Simulation summary

nickel (111) surface (space group Fm$\bar{3}$m), 12.2 Å thick layer | LDA | work function Φ: 5.12 eV [experimental value: work function 5.2 eV ((111) face)]
CdCl2-type cadmium bromide (space group R$\bar{3}$m), two-dimensional structure, layer number N = 1 | HSEsol | ionization energy: 8.09 eV
NbTa$_{2}$C$_{3}$ (001) surface (space group I4/mmm), 13.3 Å thick layer | PBEsol | work function Φ: 3.80 eV
MoFeSi$_{2}$ (100) surface (space group P2$_{1}$), 9.3 Å thick layer | r2SCAN | density of states N(E) averaged over approximately E$_{F}$ ± 0.2 eV: 0.560 states/eV per atom | spin polarization near E$_{F}$: -9.65 % | max. atomic spin moment m$_{s}$: 2.221 μB
vacancy-ordered double perovskite cesium hexabromoplatinate (110) surface, 11.3 Å thick layer | BLYP (remark: doubtful: it includes the strain energy of another functional's geometry) | surface formation energy: 0.04 J m-2
ZrHfS$_{2}$Te$_{2}$ (space group Pm) | LAK | density of states N(E) averaged over approximately E$_{F}$ ± 0.4 eV: 0.146 states/eV per atom
NaLiNb2O6 (space group R3), neutral Nb vacancy (site 1 of 2), 40-atom cell, from the pure elements | PET-OMat-S (machine-learned potential) | formation energy: 14.66 eV
4H-tin disulfide (space group P6$_{3}$mc), two-dimensional structure, 2-layer | LDA | average electron effective mass: 0.35 m0